Simulation summary

| Crystal | Symmetry | System | Functional | Remark | Result | expt. |
|---|---|---|---|---|---|---|
| LiSr3OsO6 | R-3c | - | r2SCAN+rVV10 | - | mean atomic volume 13.5 A^3/atom | - |
| Ba$_5$Rh$_5$Sn | P$\bar{6}$m2, #187 | - | r2SCAN | - | ΔH$_f$ -0.23 eV per atom | - |
| H$_2$SnTi$_7$ | Fm$\bar{3}$m, #225 | - | r2SCAN | - | density 5.32 g cm⁻³; energy relative to competing phases 46 meV per atom; cohesive energy E$_c$ 4.33 eV per atom; density of states at the Fermi energy 1.01 per eV per atom | - |
| Au$_3$GaMn$_5$ | Amm2, #38 | - | PBE, unrelaxed | - | average altermagnetic spin splitting (PBE) 0.020 eV; max. AM spin splitting (DFT-PBE) 0.29 eV; degree of spin polarisation of a current flowing in the optimum direction at the PBE level 1 %; maximum site-resolved magnetic moment calculated with PBE 3.64 μB | - |
| HNaTe | P2$_1$/m, #11 | - | HSE06 | - | calculated smallest direct gap 3.02 eV | - |
| LiMo3Se3 | P63/m | - | HSE06 | - | calculated bandgap energy 0.00 eV | - |
| ordered TiTa$_{0.5}$Nb$_{1.5}$ | P4mm, #99 | - | PBE | - | density 8.61 g cm⁻³; energy relative to competing phases 36 meV per atom; cohesive energy E$_c$ 6.57 eV per atom; density of states at the Fermi energy 1.87 per eV per atom | - |
| Cl$_2$Cr | Cc, #9 | - | r2SCAN | - | ΔH$_f$ -1.38 eV per atom | Cl2Cr (orthorhombic, Pnnm): formation enthalpy = -94.5 kcal/mol (298 K) |
| BiBr$_3$O$_3$Ra$_3$ | R3m, #160 | - | r2SCAN+rVV10 | - | mean atomic volume 30.3 A^3/atom | - |
| Bi$_4$I$_2$O$_{11}$Th$_3$ | Cm, #8 | - | r2SCAN+rVV10 | - | mean atomic volume 18.1 A^3/atom | - |
| Pt$_3$Rb$_2$S$_4$ | Fmmm, #69 | - | HSE06 | - | net magnetic moment μ 0.00 μB/atom | - |
| GaLi$_2$Rh$_5$Zn$_2$ | R$\bar{3}$m, #166 | - | r2SCAN | - | net magnetic moment μ 0.00 μB/atom | - |
| MnPd$_2$Y | Fm$\bar{3}$m, #225 | - | r2SCAN | - | mean atomic volume 18.4 A^3/atom | - |
| Ba$_2$IrO$_6$Pd | Fm$\bar{3}$m, #225 | - | r2SCAN | - | net magnetic moment μ 0.00 μB/atom | - |
| CsF$_6$P | Fm$\bar{3}$m, #225 | - | r2SCAN0 | - | mean atomic volume 24.4 A^3/atom | - |
| Rb5Sc3Mo2Se10 | C2/m | - | r2SCAN+rVV10 | the magnetic order is undecided | net magnetic moment μ 0.00 μB/atom | - |
| CoMnS$_2$ | I$\bar{4}$2d, #122 | - | r2SCAN | - | site magnetic moment (max.) 4.06 μB; μ_0M_s 0.30 T; energy by which FM order is favored over the best competing order -249 meV per magnetic atom | - |
| KCu3Te3 | Cmcm | - | r2SCAN+rVV10 | - | mean atomic volume 26.8 A^3/atom | - |
| CuF$_4$Rb$_2$ | Cmce, #64 | - | r2SCAN | - | ΔH$_f$ -2.55 eV per atom | - |
| ScRhB2 | Pnma | - | r2SCAN | - | mean atomic volume 11.3 A^3/atom | - |
| MgPtSr | Pnma, #62 | - | r2SCAN | - | ΔH$_f$ -0.79 eV per atom | - |
| layered LiCrO2 | R-3m | - | spin-polarised G0W0@HSE06 | - | height of the lowest empty d state above the conduction band bottom from one-shot GW on top of HSE06 0.00 eV | - |
| BiScSe$_3$ | P2$_1$/m, #11 | treated as non-magnetic | r2SCAN+rVV10 | - | mean atomic volume 26.8 A^3/atom | - |
| V3Mn3B2C | P-62m | - | PBE | - | ΔH$_f$ -0.53 eV per atom | - |